Tl3Cs2Br5 (C2/m, no. 12), substitutional zinc on the thallium site (Zn_{Tl}) (6-fold site), 1 in 9 by r2SCAN+rVV10 -> substitution energy 1.59 eV
Ga4Pd3IrY2 (P-4m2, no. 115), substitutional aluminum on the gallium site (Al_{Ga}) (site 2 of 3), 1 in 12 by r2SCAN+SOC (remark: doubtful: it includes the strain energy of another functional's geometry) -> substitution energy -0.23 eV
rock-salt ScS (Fm-3m), In substituting for Sc, 1 in 27 by PBEsol -> substitution energy 4.00 eV
L21 AlFeCo2, substitutional copper on the cobalt site (Cu_{Co}), 1 in 16 by SevenNet-0 (machine-learned potential) -> substitution energy 0.89 eV
MgLa2Y (C2/m), Sn substituting for Mg, 1 in 8 by HSE06 -> substitution energy -1.55 eV
Mg4Pt2PdAu (R-3m), Cu substituting for Pt, 1 in 8 by r2SCAN+SOC (remark: doubtful: it includes the strain energy of another functional's geometry) -> substitution energy 1.59 eV
Ba3Zn2Sn2 (C2/m), Sr substituting for Ba (8-fold site), 1 in 12 by SevenNet-0 (machine-learned potential) -> substitution energy 0.10 eV
Al4PAs3 (I-42m, no. 121), substitutional germanium on the phosphorus site (Ge_{P}), 1 in 5 by PBEsol+D3(BJ) (remark: doubtful: it includes the strain energy of another functional's geometry) -> substitution energy 2.20 eV
B2 PdAl (Pm-3m), Sb substituting for Pd, 1 in 16 by MACE-MPA-0 (machine-learned potential) -> substitution energy 3.59 eV
Nb5Ta2Ti (I4/mmm, no. 139), substitutional zirconium on the titanium site (Zr_{Ti}), 1 in 4 by PET-OMat-S (machine-learned potential) -> substitution energy 0.25 eV
SbS2, substitutional selenium on the sulfur site (Se_{S}) (next to 1 Sb) in a sheet, 1 in 20 by HSE06 (remark: doubtful: the cells may differ in a second way, such as a distortion that only some of them made, so their differences needn't come from the stated change) -> substitution energy -0.04 eV
Chevrel-phase Mo6LaSe8, substitutional bromine on the selenium site (Br_{Se}) (4-fold site), 1 in 16 by LDA (remark: doubtful: it includes the strain energy of another functional's geometry) -> substitution energy 0.04 eV
Zn6S3Se2Te (Cm, no. 8), substitutional antimony on the sulfur site (Sb_{S}) (site 2 of 3), 1 in 9 by OFR2 (remark: doubtful: it includes the strain energy of another functional's geometry) -> substitution energy 2.71 eV
B2 WMo (Pm-3m), Nb substituting for W, 1 in 16 by PET-OMAD-S (machine-learned potential) -> substitution energy -0.35 eV
Bi2SnPd6 (Cm, no. 8), substitutional arsenic on the tin site (As_{Sn}), 1 in 4 by r2SCAN (remark: doubtful) -> substitution energy 1.13 eV
VHfS2Te2 (P2/m, no. 10), substitutional antimony on the tellurium site (Sb_{Te}), 1 in 8 by rVV10 -> substitution energy 1.03 eV